Calculated properties

Crystal & Symmetry & System & Theory & Remark & Result \\
\hline
diamond cubic silicon & Fd$\bar{3}$m & point defect Ag$_{\mathrm{Si}}$, defects of charge +1 at 1 × 10²⁰ cm⁻³, no scattering by free electrons or holes & HSE06 (partly with r²SCAN force constants) + T-matrix and Boltzmann transport & the same calculation in r2SCAN missed its lab check on dopants that give free carriers; may not be converged in the phonon mesh; rough, as its electronic state depends on the k-points; rough, as an atom is too loosely held to be harmonic; the force constants are rough & relative decrease in lattice thermal conductivity κ$_L$ at 300 K 79 %; added lattice thermal resistivity Δ(1/κ$_L$) at 300 K 21 m K/kW \\
amorphous Si$_3$N$_4$ with surface densities of 4.3 NH$_2$ and 4.3 NH per nm² & - & reaction [C2H3O2]* + WF6 → F* + [C2H3O2]WF5 at a full inhibitor layer of acetic acid (bound by AcOH + NH2* → C2H3O2* + NH3; 4.3 per nm²), less one molecule per cell,, in-plane cell area 1.16 nm² & HSE06-D3(BJ)//r²SCAN+rVV10 & not checked against measurements; a higher saddle may lie on the way; an unconfirmed saddle; its edge-sharing tetrahedra may be unusually reactive; one patch of a glass that a learned potential made; the slab has a lower form & ΔE$_{TS}$ (vs. separated reactants) 1.02 eV; activation barrier from the adsorbed state 1.72 eV \\
Mo (110), bare & - & reaction MoOCl4 → MoOCl4* (between the inhibitors) at a full inhibitor layer of butanal (bound by butanal → C4H7O* + ½ H2; 5.9 per nm²), less one molecule per cell,, supercell area 1.54 nm², p$_{gas}$ = 10 Pa & transition-state theory on r²SCAN+rVV10 & not checked against measurements; from a constrained structure, not a true saddle; the adsorbed precursor is ionized, so this holds only at about one per cell; the top may be a constrained point on the way into the layer; with estimated vibrations & Arrhenius activation energy for reaction from the adsorbed state (400 °C) 0.70 eV; log10(ν / s⁻¹) of the reaction out of the adsorbed state at 400 °C 12.6; log10 of the forward rate constant from the adsorbed state (s⁻¹) at 400 °C 7.4; lg(r$_f$ / s⁻¹) per site, reverse reaction excluded, T = 400 °C 4.1 \\
F_O in a-InGaZnO$_4$ & - & O site originally coordinated by Ga (1.86 Å), Zn (1.97 Å) and In (2.21 Å), E$_F$ at the CBM, referenced to ½F$_2$ and ½O$_2$ & HISS & a learned potential made the glass; not checked against measurements; one site in one model & formation energy in charge state +1 -0.40 eV \\
scission of CH$_3$CH(C)CH$_3$* into CH$_3$C(C)CH$_3$* and H* on γ-TiAl(110) terminated by Al & - & - & rev-vdW-DF2 & not checked against measurements & reaction energy with each species adsorbed separately -0.03 eV \\
gaseous Si(OEt)2 & - & name: diethoxosilicon & ωB97M-V//ωB97X-D3(BJ) & - & silicon 3s content of the orbital vacated by vertical electron removal 39 %; silicon 3p content of the orbital vacated by vertical electron removal 28 %; oxygen 2p content of the orbital vacated by vertical electron removal 23 %; carbon 2p content of the orbital vacated by vertical electron removal 4 %; r.m.s. radius of the orbital that loses an electron on vertical ionisation 1.7 Å \\
alpha-quartz silica & - & point defect Mg$_{\mathrm{Si}}$, spin-polarized, total moment 0 μB at charge state 0 and 1 μB at charge state -1 & DD-r²SCAN & it has rearranged away from the named sites; a lower electronic state was found; one vibration describes it poorly; such values missed their lab check & Huang–Rhys factor for lattice relaxation after the charge-state change -1 → 0, evaluated in charge state 0 69; effective vibrational quantum ħΩ at charge 0 along the generalized coordinate Q between charge states 0 and -1 48 meV; Huang–Rhys factor for lattice relaxation after the charge-state change 0 → -1, evaluated in charge state -1 220; effective vibrational quantum ħΩ at charge -1 along the generalized coordinate Q between charge states 0 and -1 28 meV \\
hexagonal tantalum nitride & P$\bar{6}$m2 & WC structure, strained along the (0001) normal, in-plane lattice vectors fixed & r²SCAN & - & minimum acoustic wave modulus ρv_min² (12% strain in tension) 97.7 GPa \\
4-layer stack of InSe in AbbA CaaC AbbA BaaB stacking & - & stacking order: bottom → top, anions: uppercase & HSE06 on r²SCAN+rVV10 geometries & not checked against measurements & calculated band gap E$_g$ 1.5 eV \\
SiBr$_2$N(CH$_3$)$_2$_ads → SiBrN(CH$_3$)$_2$_ads + Br_ads on silicon-terminated Mo$_3$Si(110) & - & - & harmonic transition-state theory on rev-vdW-DF2 & this method missed its lab check on barriers; no saddle was found on the path & log10 of the forward rate constant in s⁻¹ at 200 °C 12.5; log10 of the forward rate constant in s⁻¹ at 300 °C 13.0; log10 of the forward rate constant in s⁻¹ at 400 °C 13.1; log10 k$_b$ (s⁻¹ per site, unit coverages) at 300 °C 11.7 \\
4H-silicon carbide & - & point defect Be$_{\mathrm{C}}$, 4H phase, carbon k position, q = -2, 1×10²⁶ defects/m³, orientation-averaged, no scattering by free electrons or holes & r²SCAN + T-matrix and Boltzmann transport & this method missed its lab check on dopants that give free carriers; the defect's scattering is probably a little low; the change in the bonds probably reaches beyond the atoms calculated & phonon thermal conductivity at 200 K 513 W/mK; phonon thermal conductivity at 400 K 189 W/mK; phonon thermal conductivity at 600 K 120 W/mK \\
the reactant complex of the gas-phase protolysis WOCl4 + N2H4 → WO(NH2NH)Cl3 + HCl & - & singlet & ωB97X-D3(BJ) & - & molar entropy at 298 K and 1 bar referenced to the isolated reactants -154.3 J/(mol K); sum of Hirshfeld charges on the atoms of the first reactant -0.18 e \\
process NbH$_2$(g) + e⁻ → NbH(g) + H⁺(g) + 2e⁻ & - & - & ωB97M-V//ωB97X-D3(BJ) & not checked against measurements & thermochemical threshold E$_{th}$(0 K) 16.20 eV \\
Mo(NH)I on β-Mo$_2$N(001) with both Mo and N atoms in the terminating layer & - & - & RPBE//rev-vdW-DF2 & the same calculation in rev-vdW-DF2 missed its lab check; the program warned about an electronic state & formation energy relative to Mo(s), HI(g), NH$_3$(g) and H$_2$(g) -0.91 eV \\
monoclinic hafnium oxide & P2$_1$/c & point defect Ir$_{\mathrm{i}}$, spin magnetic moments of 1 and 0 μB in charge states 0 and -1, respectively, metastable in charge state -1 & HSE06 & one charge is never the lowest (negative U); the host also self-traps holes; such barriers missed their lab check, and real ones can be far lower & activation barrier for capture of a hole at charge -1, Marcus model 1.36 eV \\
the gas-phase dissociative ionization e⁻ + CoBr(CO)2 → Co(CO)2 + Br⁺ + 2 e⁻ & - & - & r²SCAN-D4//ωB97X-D3(BJ) & not checked against measurements; the double hybrid and the other functionals disagree & thermochemical threshold E$_{th}$(0 K) 15.19 eV \\
interstitial F in a stack of amorphous HfO2 and amorphous SiO2 between TiN(001) electrodes with 1.7 more O per nm² & - & 1.8 Å from the electrode's outer plane at interface 1 (with the amorphous HfO2), 8.6×10¹³ per cm² & r²SCAN & one site in one model; includes a wider rearrangement of the stack; not checked against measurements & E^f at E$_F$ of the metal electrode, vs. F$_2$ molecules -3.50 eV \\
clean Si0.25Ge0.75(001)-2×1 & - & band of the antisymmetric Ge-H stretch of GeH3 bonded to Si (one mode per cell) at the reacting site after the step GeH4(g) → GeH3* + H* (at the two atoms of one dimer (bare Si and bare Si)), 2.5 nm² cell & GGA-PBEsol & the product may have lower forms & ω$_{harm}$ 2087 cm-1 \\
gaseous BOF2 & - & name: difluorooxoboron & ωB97M-V without VV10//ωB97X-D3(BJ) & not checked against measurements & mean electronic polarisability at zero frequency 2.76 Å3 \\
gas-phase reaction Sb(NEt2)3 → SbH(NEt2)2 + EtN=CHMe & - & - & transition-state theory on ωB97M(2)//PBE0-D3(BJ) & not checked against measurements & log10 of the first-order rate coefficient at the high-pressure limit, in s⁻¹, at 200 °C -15.2; log10 of the first-order rate coefficient at the high-pressure limit, in s⁻¹, at 300 °C -10.2; log10 of the first-order rate coefficient at the high-pressure limit, in s⁻¹, at 400 °C -6.6 \\
amorphous form of Ga$_2$O$_3$ & - & Ga atom (bonded to 5 O; 3.90 Å from the defect) at an O vacancy (charge 0; the missing O was bonded to 3 Ga; nearest metals Ga at 1.3 Å, Ga at 1.7 Å, Ga at 2.4 Å, Ga at 3.3 Å and Ga at 3.7 Å) & r²SCAN & such values missed their lab check; a learned potential made the glass & ⁷¹Ga quadrupolar coupling constant C_Q -19.9 MHz; asymmetry parameter η of the electric field gradient tensor 0.58 \\
zinc blende GeSi & F$\bar{4}$3m & point defect O$_{\mathrm{Ge}}$, ordered model, charge state 0, off-center O after relaxation, akin to a vacancy–interstitial complex, defect density 1e20 cm^-3 & PBEsol (partly with r²SCAN force constants) + T-matrix and Boltzmann transport & the same calculation in r2SCAN missed its lab check; from a small supercell, whose images affect the defect strongly; the real, disordered material conducts heat much less well; sensitive to a small gap between the defect's levels & average rate of phonon scattering by defects at 0.5 THz 0.084 ns⁻¹; average rate of phonon scattering by defects at 1 THz 1.5 ns⁻¹; average rate of phonon scattering by defects at 1.5 THz 12 ns⁻¹; average rate of phonon scattering by defects at 2 THz 89 ns⁻¹; average rate of phonon scattering by defects at 3 THz 110 ns⁻¹; average rate of phonon scattering by defects at 4 THz 120 ns⁻¹ \\
hafnon (hafnium silicate) & - & point defect V$_{\mathrm{Hf}}$, charge +1, spin 1/2, about C1 symmetry, nucleus: Hf with 8 O at 2.09 to 2.28 Å, 4.56 Å from the atom with the most spin & HSE06 & the state is in doubt; the isotropic part lacks core polarization & isotropic hyperfine coupling constant of ¹⁷⁷Hf -1.14 MHz; axial hyperfine constant b of hafnium-177 with A∥ = a + 2b 0.05 MHz \\
amorphous WO$_3$ with 4.1 OH/nm² (model of the native oxide on W) & - & reaction MoCl5 → MoCl4* + Cl* at a full inhibitor layer of butylphosphonic acid (bound by BuPO3H2 + OH* → PC4H10O3* + H2O; 1.4 per nm²), less one molecule per cell,, in-plane cell area 1.46 nm² & r²SCAN+rVV10 & an unconfirmed saddle; one patch of a glass that a learned potential made & reacting Mo-O distance at the transition state 1.77 Å; reacting Cl-W distance at the transition state 2.37 Å; reacting Mo-Cl distance at the transition state 3.26 Å; reacting O-W distance at the transition state 2.09 Å \\
cleavage of the Si-N bond in Si(NH$_2$)$_2$F-NHSiH$_3$ (a Si3N4 model cluster) by aqueous F⁻ & - & 4 extra explicit H2O, [etchant] = 1 M, associative alternative to the lowest pathway found & LC-ωPBE-D3(BJ)/SMD//B3LYP-D4 & this method missed its lab check; ωB97M-V's Si-N barriers are far below those from measured etch rates & Gibbs free energy barrier at 25 °C (largest rise from the reactants or any preceding minimum) 86.9 kJ/mol \\
the gas-phase dissociative electron attachment e⁻ + YCl2(NCO) → YCl(NCO) + Cl⁻ & - & - & CCSD(T)//ωB97X-D3(BJ) & not checked against measurements & thermochemical threshold E$_{th}$(0 K) 1.78 eV \\
pre-reaction complex for the gas-phase abstraction reaction CrO$_2$Cl$_2$ + H → CrO$_2$Cl + HCl & - & 2S+1 = 2 & ωB97X-D3(BJ) & - & molar entropy at 298 K and 1 bar referenced to the isolated reactants -53.7 J/(mol K); sum of Hirshfeld charges on the atoms of the first reactant -0.02 e; α minus β electron population on the first reactant's atoms 0.03 \\
amorphous indium zinc oxide with an atomic In:Zn ratio of 1:1 & - & In atom (bonded to 6 O; 3.83 Å from the defect) at an O vacancy holding one H (charge +1; as H on metal; the missing O was bonded to 2 In and 1 Zn; nearest metals Zn at 1.9 Å, In at 1.9 Å, In at 2.1 Å, Zn at 3.4 Å and Zn at 3.5 Å) & LAK on r²SCAN geometries & such values missed their lab check, which had only other elements; a learned potential made the glass & indium-115 quadrupolar coupling C_Q -147 MHz \\
the reaction Ru(acac)(CO)2* → Ru(CO)2* + acac* on Ru(10-15) & - & acac: acetylacetonate & rev-vdW-DF2 & the barrier may be far too high, as the path may not begin at the reactant's lowest pose; DFT didn't follow the whole path & stretched Ru-O bond length in the TS geometry (bond breaking) 3.27 Å; TS imaginary mode frequency with a frozen slab (absolute value) 44 cm-1; net adsorbate charge at the transition state from Bader analysis -1.08 e; zero-point energy contribution to the forward activation barrier -0.05 eV \\
the aqueous cleavage of the Si-Ge bond of Si(GeH3)(OH)2-GeH3 (a cluster model of SiGe) by NH3 & - & 3 further explicit waters, etchant at 1 mol/L, associative path & B3LYP-D4/C-PCM & this method missed its lab check; ωB97M-V's barriers for Ge and SiGe are far above those from measured etch rates & Gibbs free energy increase at 25 °C between the two points that define the ωB97M-V barrier 63.2 kJ/mol \\
alpha-phase Al$_2$O$_3$ with a clean exposed (0001) plane & - & ordered monolayer of the phosphonic acid C12H11O3P (R-PO(OH)2 → RPO3H* + H*, R = biphenyl-4-yl, H* on a surface anion), 2.56 molecules per square nanometre, with 1 in the computational cell & rev-vdW-DF2 & this kind of calculation missed its lab check; such tilts were far too large; protons moved, so the layer isn't quite the equation's product; includes a rearrangement of the surface & inclination of the molecular tails to the surface normal 15 degrees \\
amorphous In-Ga-Zn-O (In:Ga:Zn = 10:1:1) & - & O atom (bonded to 4 In; 2.76 Å from the defect) at an O vacancy holding two H (charge 0; as two H on metals; the missing O was bonded to 4 In; nearest metals In at 2.1 Å, In at 2.2 Å, In at 2.3 Å, In at 2.3 Å and In at 3.4 Å) & HSE06 on r²SCAN geometries & such values missed their lab check; a learned potential made the glass & ¹⁷O C_Q 1.98 MHz \\